Calculated properties

At the DFT-r2SCAN level, Sn(i)[0] in Pb4SnSe4Te (#8) (30-atom supercell) shows a largest atomic shift in the host crystal of 1.060 Å.